First-principles data

Compound & Space group & Case & measured & Functional & Remark & Result \\
\hline
CeRh2 & Fd-3m & - & - & r2SCAN meta-GGA & - & maximum local magnetic moment 0.78 μB; saturation magnetization 0.16 T; absolute spin polarisation at the Fermi level 65 %; energy by which FM order is favored over the best competing order 9.3 meV per magnetic atom \\
tetragonal Li2SrCl4 & I-4, tetragonal & - & - & HSE06 hybrid DFT & - & calculated band gap 6.73 eV \\
rock-salt HfC & Fm-3m & - & formation enthalpy -219 kJ/mol (NaCl type), cohesive energy 8.225 eV per atom (NaCl type) & the RPA on formation and cohesion (on r2SCAN's orbitals) & - & formation energy in the random phase approximation -1.04 eV atom⁻¹; RPA cohesive energy 7.77 eV atom⁻¹ \\
orthorhombic Sr2Bi2S5(100) & Pnma, orthorhombic & - & - & r2SCAN+rVV10 & - & γ_surf 0.51 J m-2 \\
double perovskite Ba2MgMoO6 & - & - & - & r2SCAN meta-GGA & - & calculated density 6.15 g/cm3; decomposition energy ΔEd (compound minus competing phases) -38 meV/atom; atomization energy per atom 5.73 eV atom⁻¹ \\
rhombohedral ordered Mg0.8Zn0.2Se(11-20) & R3m, rhombohedral & - & - & r2SCAN meta-GGA & - & ionization potential 6.18 eV \\
tetragonal Mn6ZnGeN2 & P4/mmm, tetragonal & nonmagnetic calculation & - & r2SCAN meta-GGA & - & enthalpy of formation 0.13 eV atom⁻¹ \\
NbCo2Ni & R-3m & - & - & r2SCAN meta-GGA & - & enthalpy of formation -0.12 eV atom⁻¹ \\
monoclinic CuV4O11 & Cm, monoclinic & - & - & r2SCAN+U & - & calculated density 4.01 g/cm3; decomposition energy ΔEd (compound minus competing phases) 33 meV/atom \\
ZrMnGe & Pnma & - & - & the RPA on a reaction (on r2SCAN's orbitals, with some energies from r2SCAN) & from its rivals & RPA energy release (−ΔE) for the N2 uptake reaction 3.92 eV per molecule \\
Tb4ZnSi3 & Pmm2 & - & - & r2SCAN meta-GGA & - & calculated density 7.26 g/cm3; decomposition energy ΔEd (compound minus competing phases) 9 meV/atom; density of states at the Fermi energy 0.48 per eV per atom \\
spinel MgCr2O4 & - & - & - & r2SCAN meta-GGA & - & net magnetization 0.00 μB per atom \\
orthorhombic Ir3Zn2Si(132) & Cmmm, orthorhombic & - & - & r2SCAN meta-GGA & - & γ_surf 1.93 J m-2 \\
orthorhombic NbSi(101) & Cmcm, orthorhombic & - & - & r2SCAN meta-GGA & - & γ_surf 1.44 J m-2 \\
cryolite-type Na3AlH6(11-1) & - & - & - & r2SCAN meta-GGA & - & γ_surf 0.43 J m-2 \\
tetragonal Ra4Ta4O11 & P4/mmm, tetragonal & - & - & r2SCAN meta-GGA & - & calculated density 10.57 g/cm3; decomposition energy ΔEd (compound minus competing phases) 159 meV/atom; atomization energy per atom 6.47 eV atom⁻¹; density of states at the Fermi energy 0.21 per eV per atom \\
triclinic Hg2P2O7·2H2O & P-1, triclinic & - & - & r2SCAN+rVV10 & - & calculated band gap 2.52 eV \\
MgV4O10 & Amm2 & - & - & r2SCAN+U & - & K0 80 GPa \\
cubic Sc2Ti2O7(110) & Fd-3m, cubic & - & - & r2SCAN meta-GGA & perhaps lowered by a distortion & γ_surf 1.01 J m-2 \\
rhombohedral KTi4N5(0001) & R-3m, rhombohedral & - & - & r2SCAN meta-GGA & - & work function 2.71 eV \\
tetragonal AgAlTe2(110) & I-42d, tetragonal & - & - & r2SCAN+rVV10 & - & γ_surf 0.43 J m-2 \\
trigonal Ti3NbAl2 & P-3m1, trigonal & - & - & DFT (PBEsol) & - & K0 133 GPa \\
orthorhombic HfTe & Pnma, orthorhombic & - & - & r2SCAN meta-GGA & - & net magnetization 0.00 μB per atom \\
delta-Ni2Al3 & - & - & density 4.787 g/cm³ (X-ray) & r2SCAN meta-GGA & - & calculated density 4.87 g/cm3; decomposition energy ΔEd (compound minus competing phases) -25 meV/atom; atomization energy per atom 4.66 eV atom⁻¹; density of states at the Fermi energy 0.23 per eV per atom \\